Calculated properties

trigonal CoNi2K2F9 [P3m1, trigonal] by r2SCAN+U → cell volume per atom 13 A^3/atom
tetragonal Ir2LuSi2 [P4/nmm, tetragonal] by r²SCAN → G-modulus 66 GPa, E 177 GPa
cubic Pd6TbLi [Fm-3m, cubic] by r²SCAN (remark: 4f levels left out) → calculated band gap 0.0 eV
triclinic PHCl2 [P-1, triclinic] by r2SCAN+D4 → magnetic moment per atom 0.0 Bohr magnetons per atom
Eu2AlF7 [P-1] by GGA-PBE → heat of formation -3.6 eV per atom
orthorhombic Al3PdTb2 [Pmna, orthorhombic] by GGA-PBE (remark: 4f levels left out) → calculated band gap 0.0 eV
orthorhombic TaBa2O3N [Cmcm, orthorhombic] by r²SCAN → ion-clamped dielectric constant (r²SCAN) 5.32
rhombohedral Mn4NCl5 [R3, rhombohedral] by r2SCAN+U+rVV10 → mass density 3.35 g/cm³